PBEsol ΔSCF on r2SCAN+rVV10 geometries run on hydroxylated monoclinic HfO2 (-111) facet with 2.3 terminal OH and 2.3 μ-OH groups per nm², surface Hf atom (bonded to 6 O, and to O of the adsorbate; 1.6 Å below the adsorbate-free surface's top heavy atom; one of 2 alike) beside intact adsorbed Si(nPr)(OMe)3, coverage 0.76 per nm² (remark: its lab check passed, but had no case like this; less sure for a transition metal in a compound) finished: Hf 4f7/2 core-level shift with respect to the substrate line = 0.08 eV